1. Ru₄Zr₃Sc (R-3m, rhombohedral): GAM density of states within about 0.4 eV of the Fermi level 0.344 states/eV per atom